According to time-dependent LDA, elpasolite Cs2LiCeCl6 has a TDDFT principal electron energy-loss peak position of 22.8 eV.